{"compound": "Nb2 Ni1", "space_group": "I4/mcm, No. 140", "method": "r²SCAN", "resistivity temperature coefficient α at room temperature [% per K]": 0.36, "electrical resistivity at 77 K [micro-ohm cm]": 8.7, "lowest 8 nm nanowire resistivity among the three axes at room temperature [micro-ohm cm]": 53, "current-weighted average electron MFP ⟨ℓ⟩ at room temperature [nm]": 1.8, "τ_Drude (300 K) [fs]": 5.5, "Wiedemann–Franz electronic thermal conductivity at room temperature [W/(m K)]": 13}
{"compound": "Ge2 Ni2 Y1", "space_group": "I4/mmm, No. 139", "method": "r²SCAN", "resistivity temperature coefficient α at room temperature [% per K]": 0.35, "electrical resistivity at 77 K [micro-ohm cm]": 4.0, "lowest 8 nm nanowire resistivity among the three axes at room temperature [micro-ohm cm]": 23, "current-weighted average electron MFP ⟨ℓ⟩ at room temperature [nm]": 6.1, "τ_Drude (300 K) [fs]": 9.2, "Wiedemann–Franz electronic thermal conductivity at room temperature [W/(m K)]": 33}
{"compound": "Al2 B1 La1 Ru2", "space_group": "P4/mmm, No. 123", "method": "r²SCAN", "resistivity temperature coefficient α at room temperature [% per K]": 0.38, "electrical resistivity at 77 K [micro-ohm cm]": 3.8, "lowest 8 nm nanowire resistivity among the three axes at room temperature [micro-ohm cm]": 35, "current-weighted average electron MFP ⟨ℓ⟩ at room temperature [nm]": 9.1, "τ_Drude (300 K) [fs]": 18, "Wiedemann–Franz electronic thermal conductivity at room temperature [W/(m K)]": 26}
{"compound": "YCoAl2", "space_group": "Cmcm", "method": "r²SCAN", "resistivity temperature coefficient α at room temperature [% per K]": 0.38, "electrical resistivity at 77 K [micro-ohm cm]": 4.9, "lowest 8 nm nanowire resistivity among the three axes at room temperature [micro-ohm cm]": 34, "current-weighted average electron MFP ⟨ℓ⟩ at room temperature [nm]": 4.0, "τ_Drude (300 K) [fs]": 10, "Wiedemann–Franz electronic thermal conductivity at room temperature [W/(m K)]": 20}
{"compound": "Ge3 Ni5", "space_group": "C2/c, No. 15", "method": "GGA-PBEsol", "resistivity temperature coefficient α at room temperature [% per K]": 0.36, "electrical resistivity at 77 K [micro-ohm cm]": 6.1, "lowest 8 nm nanowire resistivity among the three axes at room temperature [micro-ohm cm]": 46, "current-weighted average electron MFP ⟨ℓ⟩ at room temperature [nm]": 4.2, "τ_Drude (300 K) [fs]": 11, "Wiedemann–Franz electronic thermal conductivity at room temperature [W/(m K)]": 21}
{"compound": "Ni2 Sc1 Si2", "space_group": "I4/mmm, No. 139", "method": "r²SCAN", "resistivity temperature coefficient α at room temperature [% per K]": 0.39, "electrical resistivity at 77 K [micro-ohm cm]": 2.0, "lowest 8 nm nanowire resistivity among the three axes at room temperature [micro-ohm cm]": 18, "current-weighted average electron MFP ⟨ℓ⟩ at room temperature [nm]": 6.6, "τ_Drude (300 K) [fs]": 12, "Wiedemann–Franz electronic thermal conductivity at room temperature [W/(m K)]": 46}
{"compound": "Pd2Zn", "space_group": "Pnma", "method": "r²SCAN", "resistivity temperature coefficient α at room temperature [% per K]": 0.35, "electrical resistivity at 77 K [micro-ohm cm]": 1.1, "lowest 8 nm nanowire resistivity among the three axes at room temperature [micro-ohm cm]": 12, "current-weighted average electron MFP ⟨ℓ⟩ at room temperature [nm]": 32, "τ_Drude (300 K) [fs]": 38, "Wiedemann–Franz electronic thermal conductivity at room temperature [W/(m K)]": 120}
{"compound": "Nb1 Pd4", "space_group": "I4/m, No. 87", "method": "r²SCAN", "resistivity temperature coefficient α at room temperature [% per K]": 0.36, "electrical resistivity at 77 K [micro-ohm cm]": 4.0, "lowest 8 nm nanowire resistivity among the three axes at room temperature [micro-ohm cm]": 39, "current-weighted average electron MFP ⟨ℓ⟩ at room temperature [nm]": 6.1, "τ_Drude (300 K) [fs]": 14, "Wiedemann–Franz electronic thermal conductivity at room temperature [W/(m K)]": 30}
{"compound": "La7 Rh3", "space_group": "P63mc, No. 186", "method": "r²SCAN", "resistivity temperature coefficient α at room temperature [% per K]": 0.34, "electrical resistivity at 77 K [micro-ohm cm]": 68, "lowest 8 nm nanowire resistivity among the three axes at room temperature [micro-ohm cm]": 260, "current-weighted average electron MFP ⟨ℓ⟩ at room temperature [nm]": 1.1, "τ_Drude (300 K) [fs]": 4.5, "Wiedemann–Franz electronic thermal conductivity at room temperature [W/(m K)]": 2.5}
{"compound": "Zr5CSb3", "space_group": "P63/mcm", "method": "PBEsol+SOC", "resistivity temperature coefficient α at room temperature [% per K]": 0.38, "electrical resistivity at 77 K [micro-ohm cm]": 20, "lowest 8 nm nanowire resistivity among the three axes at room temperature [micro-ohm cm]": 99, "current-weighted average electron MFP ⟨ℓ⟩ at room temperature [nm]": 2.2, "τ_Drude (300 K) [fs]": 7.5, "Wiedemann–Franz electronic thermal conductivity at room temperature [W/(m K)]": 5.2}
{"compound": "Ge1 Ni1 Sr1", "space_group": "Pnma, No. 62", "method": "r²SCAN", "resistivity temperature coefficient α at room temperature [% per K]": 0.35, "electrical resistivity at 77 K [micro-ohm cm]": 11, "lowest 8 nm nanowire resistivity among the three axes at room temperature [micro-ohm cm]": 50, "current-weighted average electron MFP ⟨ℓ⟩ at room temperature [nm]": 4.6, "τ_Drude (300 K) [fs]": 13, "Wiedemann–Franz electronic thermal conductivity at room temperature [W/(m K)]": 12}
{"compound": "Ga9 La2 Ru5", "space_group": "I4/mmm, No. 139", "method": "r²SCAN", "resistivity temperature coefficient α at room temperature [% per K]": 0.36, "electrical resistivity at 77 K [micro-ohm cm]": 7.6, "lowest 8 nm nanowire resistivity among the three axes at room temperature [micro-ohm cm]": 85, "current-weighted average electron MFP ⟨ℓ⟩ at room temperature [nm]": 8.7, "τ_Drude (300 K) [fs]": 19, "Wiedemann–Franz electronic thermal conductivity at room temperature [W/(m K)]": 15}